{"formula": "clean W(110)", "case": "MoCl5 adsorbed on a full inhibitor layer of isopropanol (bound by iPrOH → C3H7O* + ½ H2; 4.0 per nm²), less one molecule per cell,, 1.48 nm² cell", "xc": "rev-vdW-DF2//r2SCAN+rVV10", "remark": "not checked against measurements; its electronic state is in doubt", "molecular adsorption energy (negative if bound) [eV]": -4.62}
{"formula": "amorphous HfO2 surface bearing 6.7 OH groups per nm²", "case": "(cyclopentadienyl)tris(dimethylamido)hafnium adsorbed on a full inhibitor layer of bis(dimethylamino)dimethylsilane (bound by SiMe2(NMe2)2 + H* → SiC4H12N* + C2H7N; 1.7 per nm²), 1.19 nm² cell", "xc": "rev-vdW-DF2//r2SCAN+rVV10", "remark": "not checked against measurements; one patch of a glass that a learned potential made", "molecular adsorption energy (negative if bound) [eV]": -0.61}